{"formula": "BaB2SnO6", "sg": "R-3", "case": "V substituting for Sn, 1 in 4", "xc": "TASK", "total magnetic moment per cell [μB]": 0.995, "largest local magnetic moment (spin contribution) [μB]": 1.097}
{"formula": "half-Heusler TiPtGe", "sg": "F-43m, No. 216", "case": "Mo incorporated on the Ge sublattice (MoGe), substituted fraction x = 1/8", "xc": "r2SCAN meta-GGA", "total magnetic moment per cell [μB]": 2, "largest local magnetic moment (spin contribution) [μB]": 1.176}